Compound; Case; Functional; Li–I distance [Å]
gaseous LiI⁻; doublet, anion of: lithium iodide; ωB97X-D3(BJ); 2.512
gaseous LiI⁺; doublet, cation of: lithium iodide; ωB97X-D3(BJ); 2.642